PdRh2Ru (P4/mmm)
functional: PBEsol
θD from the mean sound velocity: 477.0 K

SbSe2, neutral Sb vacancy in a sheet, 48-atom cell
functional: r2SCAN
calculated energy gap between occupied and unoccupied states: 0.000 eV

Cu2PdGeSe4 (I-42m), Sb substituting for Se, 1 in 16
functional: mBEEF
remark: doubtful: it includes the strain energy of another functional's geometry
substitutional energy: 0.31 eV

Ir2Pd3 (R-3m), Pt_Pd (next to 3 Ir and 9 Pd), substituted fraction x = 1/21
functional: SG4
electronic density of states near the Fermi level (within about 0.4 eV): 1.282 states/eV per atom

TaPd14Cu (P4/mmm), neutral Cu-on-Pd antisite (site 3 of 5), 32-atom cell
functional: HSE06
electronic density of states near the Fermi level (within about 0.4 eV): 0.609 states/eV per atom

In3PdSc4 (P4/mmm), (110)-oriented surface, d_slab = 11.6 Å
functional: r2SCAN
average nearest-neighbor distance ⟨dNN⟩: 2.963 angstrom
vertical distance between the film's topmost and bottommost nuclei: 9.465 angstrom
shortest interatomic contact: 2.619 angstrom

Br5ClCs2Ir (I4mm), neutral Cl_Br (site 2 of 2), 36-site supercell, all Δμ = 0 relative to the elemental phases
functional: HSE06
remark: doubtful: it includes the strain energy of another functional's geometry
ΔEf: -0.33 eV

Cu8Rh (I4/mmm), (110)-oriented surface, d_slab = 21.5 Å
functional: vdW-DF2
electronic density of states near the Fermi level (within about 0.2 eV): 0.431 states/eV per atom

3R graphite (C), Se_C, substituted fraction x = 1/50
functional: r2SCAN+rVV10
remark: doubtful: a reported test of magnetic order or of stability may not show what is said of it
⟨dNN⟩ (dopant site, 3-fold coordination): 1.838 angstrom

HgPb7Te8 (Pmmm)
functional: revTPSS
calculated largest eigenvalue gap in the neighborhood of the Fermi level: 0.224 eV
calculated energy gap between occupied and unoccupied states: 0.224 eV

FeGeNb (Pnma)
functional: PBEsol
volume per atom: 13.9 A^3/atom

MoTaW2 (F-43m), neutral V_Ta, 32-atom simulation cell
functional: r2SCAN
mean outward displacement of first-shell atoms from the defect site: -0.057 angstrom
maximum host-atom displacement: 0.062 angstrom

In3N7Sc2Y2 (R3m), neutral Sc_Y (site 1 of 2), 42-atom simulation cell
functional: HSE06
calculated largest eigenvalue gap in the neighborhood of the Fermi level: 2.166 eV
calculated energy gap between occupied and unoccupied states: 2.166 eV

tetradymite-type Bi2SeTe2 (R-3m), Sc_Bi, substituted fraction x = 1/14
functional: r2SCAN+rVV10
a-axis lattice constant: 4.288 angstrom
c-axis length: 30.92 angstrom
⟨dNN⟩ (dopant site, 6-fold coordination): 2.868 angstrom
relative change in mean atomic volume: -0.956 %

Cd2OSe (Cmc21)
functional: PET-OMat-S (machine-learned potential)
volume per atom: 21.3 A^3/atom

Cu5Si (P-62m), (10-10) surface, 15.2 Å film
functional: HSE06
electronic density of states near the Fermi level (within about 0.2 eV): 0.256 states/eV per atom